Simulation summary

Q: What does MACE-MPA-0 (machine-learned potential) give for Ba2HgAs2 [Cmc2_1]?
A: The formation energy per atom is -0.86 eV atom⁻¹.

Task: estimate the DFT-PBEsol result for RuNi4Al5 [C2/m].
Answer: formation energy per atom -0.67 eV atom⁻¹

Task: estimate the mBEEF result for TiTeSe4O12 [P-1] (remark: doubtful: it includes the strain energy of another functional's geometry).
Answer: formation energy per atom -1.33 eV atom⁻¹

Q: What does rVV10 give for Sc3Hf3MnSe2 [P-62m]?
A: The formation energy per atom is -0.63 eV atom⁻¹.

Q: What does rMS-RPBEl give for Cd3ZnTe4 [I-42m]?
A: The formation energy per atom is -0.45 eV atom⁻¹.

Q: What does PET-OMAD-S (machine-learned potential) give for Y2PtAg [P4/mmm]?
A: The formation energy per atom is -0.77 eV atom⁻¹.

Q: What does DFT (r2SCAN) give for IrCoNi2Al4 [I4mm]?
A: The formation energy per atom is -0.70 eV atom⁻¹.

Q: What does r2SCAN+rVV10 give for TiNbNi2Zn2 [P-3m1]?
A: The formation energy per atom is -0.29 eV atom⁻¹.

Task: estimate the DFT-PBEsol result for Ta4ZnGaC2 [P-6m2].
Answer: formation energy per atom -0.51 eV atom⁻¹

Task: estimate the DFT (r2SCAN) result for Fr6H2BrF3 [Cm].
Answer: formation energy per atom -1.75 eV atom⁻¹

Task: estimate the hybrid DFT (HSE06) result for Ni2Al [Pnma] (remark: doubtful: it includes the strain energy of another functional's geometry).
Answer: formation energy per atom -0.53 eV atom⁻¹

Task: estimate the PET-MAD-S 1.6 (machine-learned potential) result for LaCN2Cl [P2_1/m].
Answer: formation energy per atom -1.51 eV atom⁻¹

Q: What does r2SCAN+rVV10 give for PbFAt [P4/nmm]?
A: The formation energy per atom is -1.73 eV atom⁻¹.

Task: estimate the DFT (r2SCAN) result for Al2InGa5As7Sb [Pm].
Answer: formation energy per atom -0.41 eV atom⁻¹

Task: estimate the DFT-PBEsol result for Pt2Cu [R-3m].
Answer: formation energy per atom -0.08 eV atom⁻¹

Q: What does hybrid DFT (HSE06) give for GdPtSi [I4_1md] (remark: doubtful: it includes the strain energy of another functional's geometry)?
A: The formation energy per atom is -1.24 eV atom⁻¹.